Simulation summary

Within PBEsol, orthorhombic MgCdZn$_{2}$O$_{4}$ (No. 38) (+1.6% uniaxial strain along [010]) is found to have a distance from Cd to its farthest first-shell neighbor of 2.225 Å and a mean strain normal to the load axis of -0.468 %. orthorhombic CaCdAsBr (No. 25) (at 1 GPa) was studied in PBE, where its distance from Cd to its farthest first-shell neighbor equals 2.559 Å and its volume change equals -5.654 %. orthorhombic Cd$_{4}$ZnTe$_{5}$ (No. 44) (-1.5% biaxial strain in the (001) plane) was studied in PBE, where its distance from Cd to its farthest first-shell neighbor equals 2.860 Å and its perpendicular strain ε$_{⊥}$ along the (001) normal equals 1.842 %. monoclinic BeCd$_{2}$ZnSe$_{4}$ (No. 6) (-0.75% biaxial strain in the (100) plane) was studied in PBE, where its distance from Cd to its farthest first-shell neighbor equals 2.648 Å and its perpendicular strain ε$_{⊥}$ along the (100) normal equals 0.450 %. monoclinic ZnCdSn$_{2}$O$_{6}$ (No. 8) (-1.5% uniaxial strain along [001]) was studied in PBE, where its distance from Cd to its farthest first-shell neighbor equals 2.349 Å. orthorhombic Cd$_{2}$HgS$_{3}$ (No. 44) (-2.25% biaxial strain in the (001) plane) was studied in PBEsol, where its distance from Cd to its farthest first-shell neighbor equals 2.514 Å and its perpendicular strain ε$_{⊥}$ along the (001) normal equals 3.300 %. Within PBEsol, monoclinic Cd$_{2}$Mn$_{2}$SeTe$_{3}$ (No. 8) (+4.5% biaxial strain in the (001) plane) is found to have a distance from Cd to its farthest first-shell neighbor of 2.845 Å and a perpendicular strain ε$_{⊥}$ along the (001) normal of -5.995 %. Within PBEsol, MgCd3Te4 (Cm) (+2.4% biaxial strain in the (010) plane) is found to have a distance from Cd to its farthest first-shell neighbor of 2.841 Å and a perpendicular strain ε$_{⊥}$ along the (010) normal of -2.242 %. Cd3ZnSe2Te2 (Cm) (-1% uniaxial strain along [001]) was studied in r2SCAN, where its distance from Cd to its farthest first-shell neighbor equals 2.824 Å and its mean strain normal to the load axis equals 0.344 %. Within r2SCAN, CdGeAs2 (Aem2) (+0.8% biaxial strain in the (100) plane) is found to have a distance from Cd to its farthest first-shell neighbor of 2.694 Å and a perpendicular strain ε$_{⊥}$ along the (100) normal of -0.570 %. Within PBE, tetragonal Na$_{4}$CdTl$_{3}$ (No. 115) (-3% biaxial strain in the (100) plane, other dimensions held) (remark: doubtful) is found to have a distance from Cd to its farthest first-shell neighbor of 3.239 Å. orthorhombic Cd$_{3}$Mg$_{4}$O$_{7}$ (No. 44) (-1% uniaxial strain along [010]) was studied in r2SCAN, where its distance from Cd to its farthest first-shell neighbor equals 2.221 Å and its mean strain normal to the load axis equals 0.353 %. Cd3PSb (Pmm2) (-0.5% biaxial strain in the (001) plane) was studied in PBEsol, where its distance from Cd to its farthest first-shell neighbor equals 3.530 Å and its perpendicular strain ε$_{⊥}$ along the (001) normal equals 0.530 %. Within PBEsol, orthorhombic Cd$_{3}$Se$_{2}$Te (No. 36) (-2% biaxial strain in the (010) plane) is found to have a distance from Cd to its farthest first-shell neighbor of 2.777 Å and a perpendicular strain ε$_{⊥}$ along the (010) normal of 1.731 %. Sn5Cd3O8 (Cm) (-1.2% biaxial strain in the (001) plane) was studied in rVV10, where its distance from Cd to its farthest first-shell neighbor equals 2.710 Å and its perpendicular strain ε$_{⊥}$ along the (001) normal equals 2.089 %. Within r2SCAN, CdSnO3 (Pnma) (+0.75% uniaxial strain along [010]) is found to have a distance from Cd to its farthest first-shell neighbor of 2.849 Å and a mean strain normal to the load axis of -0.198 %.